First-principles data

Formula  Space group  Theory  Remark  Mixing enthalpy with respect to P2/m Na2YScSe4 and P2/m Na2YScS4 [meV/atom]
Na2YScSe2S2  P2/m  WC  doubtful: it includes the strain energy of another functional's geometry  4.411